compound & case & method & remark & initial-state Zn 1s core-level binding energy shift relative to the Zn average in the defect-free film [eV] & Zn 1s BE shift (initial state only, same atom, defective minus pristine) [eV] \\
\hline
underdense amorphous InGaZnO$_{4}$ of density 5.53 g/cm³ & Zn atom (bonded to 4 O; 3.77 Å from the defect) at an O vacancy holding one H (charge -1; as H on metal; the missing O was bonded to 3 In and 1 Zn; nearest metals In at 1.7 Å, Zn at 2.0 Å, In at 2.5 Å, In at 2.7 Å and In at 2.8 Å) & DFT-r2SCAN & not checked against measurements; a learned potential made the glass; it may ionize in a larger cell; metals trap two of the electrons, and in HSE06 such forms are almost never as stable as charge +1; without the cell's charged background, about 0.2 eV higher per unit of positive charge; with the core hole its sign may differ & -0.07 & -0.29 \\